Computed values

Mg2CuGaS4 [I-42m]
functional: GGA-PBEsol
static k value: 8.4

ordered Cs₀.₅K₀.₅NaTe [No. 164]
functional: GGA-PBEsol
static k value: 9.4

ScLaNa₂SeS₃ [No. 6]
functional: r²SCAN
static k value: 17.1

ScS₂ [No. 12]
functional: r²SCAN
static k value: 13.7

PbCd5Te5S [R3]
functional: r²SCAN
remark: doubtful
static k value: 12.7

Li2CdSiSeSTe2 [Cm]
functional: GGA-PBEsol
remark: doubtful
static k value: 9.5

PbMg3Zn2Se6 [Cm]
functional: GGA-PBEsol
static k value: 17.4

Sn₃PO₄F₃ [No. 146]
functional: GGA-PBEsol
static k value: 17.0

ZnCu₂SiS₄ [No. 31], (001) plane strained biaxially by -1.5%
functional: r²SCAN
static k value: 8.7

cubic spinel Ge₃N₄
functional: r²SCAN
static k value: 14.8
experiment: Ge3N4 (amorphous): static permittivity 8 (film, vapor deposited, average over growth temperatures)

Sn₃HfO₈ [No. 6]
functional: GGA-PBEsol
static k value: 10.2

Al₂ZnS₄ [No. 111]
functional: GGA-PBEsol
static k value: 8.3

Cs₂SbOF₅ [No. 107]
functional: GGA-PBEsol
static k value: 6.6

PbBaO₃ [No. 12]
functional: r²SCAN
static k value: 14.5

Ac₃KCs₂Te₆ [No. 12]
functional: GGA-PBEsol
static k value: 12.5

RbK3Na4S4 [I4mm]
functional: r²SCAN
static k value: 8.1

ordered In₂Si₀.₅Ge₁.₅O₇ [No. 166]
functional: GGA-PBEsol
static k value: 22.8

Al₂CuAgSe₄ [No. 121]
functional: GGA-PBEsol
remark: doubtful
static k value: 10.5

MgCa₂O₃ [No. 71], under 3 GPa pressure
functional: r²SCAN
static k value: 36.5

MgZnSi2O6 [I222]
functional: r²SCAN
static k value: 4.9

ordered KNa₀.₂₅Li₀.₇₅S₀.₅Se₀.₅ [No. 42]
functional: r²SCAN
static k value: 8.4

K2MgGeSe4 [I-42m]
functional: r²SCAN
static k value: 7.9

Ca₄N₂HI [No. 166]
functional: GGA-PBEsol
static k value: 16.2

NaCl-type SrO, uniaxial [111] strain of -2.4%
functional: r2SCAN+D4
static k value: 16.3
experiment: unstrained SrO (Fm-3m): static permittivity 13